Crystal, Space group, Method, Static dielectric constant
Zn3In2Ge3N8, Pc, r2SCAN meta-GGA, 11.0